First-principles data

crystal; space group; theory; remark; enthalpy of formation [eV per atom]
Pb2HfZrO6; Fm-3m, no. 225; MS1; doubtful: it includes the strain energy of another functional's geometry; -2.54